{"formula": "gaseous NO3⁻", "case": "singlet, anion of: the neutral radical of the nitrato ligand", "xc": "ωB97X-D3(BJ)", "N-O bond distance [angstrom]": 1.250}